| Crystal | Symmetry | System | Method | Result |
|---|---|---|---|---|
| Pt-Co-Ga compound PtCo3Ga4 | R3 | spins ferromagnetic | SOGGA | density of electronic states g(E) within roughly 0.4 eV on either side of the Fermi level 0.812 states/eV per atom; spin polarization near E_F -31.91 %; highest spin magnetic moment among all atomic sites 0.690 Bohr magnetons |
| Ru-Ni-Cu-Al compound Ru4NiCu3Al8 | Amm2 | -1% biaxial strain in the (010) plane | r2SCAN meta-GGA | density of electronic states g(E) within roughly 0.4 eV on either side of the Fermi level 0.325 states/eV per atom; strain energy per atom 2.596 meV atom⁻¹; mean in-plane stress (negative in compression) -3.103 GPa |
| Zr4VGe3 | I4/mcm | - | r2SCAN+SOC | density of electronic states g(E) within roughly 0.4 eV on either side of the Fermi level 0.664 states/eV per atom |
| Zr-Fe-Co-Zn compound Zr8FeCoZn2 | I4/mmm | - | GGA-PBEsol | density of electronic states g(E) within roughly 0.4 eV on either side of the Fermi level 0.872 states/eV per atom; spin polarization near E_F -8.44 %; shear modulus (VRH average) 45.08 GPa; Young's modulus E in the Hill approximation 119.9 GPa; elastic constant C11 170.9 GPa; elastic constant C12 97.99 GPa |
| SbTeSe4 | C2/c | +1.5% biaxial strain in the (001) plane | r2SCAN+D3(BJ) | density of electronic states g(E) within roughly 0.4 eV on either side of the Fermi level 0.366 states/eV per atom; strain energy per atom 3.294 meV atom⁻¹; mean in-plane stress (negative in compression) 1.280 GPa |
| zirconium tungsten molybdenum sulfide (Zr2WMoS8) | Pmm2 | - | rev-vdW-DF2 | density of electronic states g(E) within roughly 0.4 eV on either side of the Fermi level 0.584 states/eV per atom |
| barium iron platinum oxide (BaFePtO6) | P-31c | spins ferromagnetic | GGA-PBEsol | density of electronic states g(E) within roughly 0.4 eV on either side of the Fermi level 0.502 states/eV per atom; spin polarization near E_F 23.22 %; highest spin magnetic moment among all atomic sites 1.902 Bohr magnetons |
| Ag2CdPbSSe3 | Amm2 | - | MS0 | density of electronic states g(E) within roughly 0.4 eV on either side of the Fermi level 0.434 states/eV per atom |
| platinum copper oxide (PtCuO4) | I4_1md | - | r2SCAN meta-GGA | density of electronic states g(E) within roughly 0.4 eV on either side of the Fermi level 0.523 states/eV per atom; spin polarization near E_F -20.59 %; highest spin magnetic moment among all atomic sites 0.499 Bohr magnetons |
| W3MoGe2Si6 | Pm | +1% uniaxial strain along [010] | rSCAN | density of electronic states g(E) within roughly 0.4 eV on either side of the Fermi level 0.125 states/eV per atom |
| La8P4Se2S | C2/m | -2.4% uniaxial strain along [010], other dimensions held | r2SCAN meta-GGA | density of electronic states g(E) within roughly 0.4 eV on either side of the Fermi level 0.539 states/eV per atom; strain energy per atom 8.751 meV atom⁻¹; uniaxial stress σ (positive in tension) -4.189 GPa |
| hafnium iridium palladium silicide (Hf2IrPdSi2) | P2_1/c | - | r2SCAN meta-GGA | density of electronic states g(E) within roughly 0.4 eV on either side of the Fermi level 0.420 states/eV per atom |